[r2SCAN-D4//ωB97X-D3(BJ)] gas-phase dissociative ionization e⁻ + In(dmp) → In + dmp⁺ (rearranged) + 2 e⁻, dmp: 3-dimethylaminopropyl (remark: not checked against measurements): thermochemical threshold at 0 K = 7.44 eV
[CCSD(T)//ωB97X-D3(BJ)] the gas-phase ion-pair formation e⁻ + AlEtCl2 → AlEtCl⁺ + Cl⁻ + e⁻ (remark: not checked against measurements): thermochemical threshold at 0 K = 8.44 eV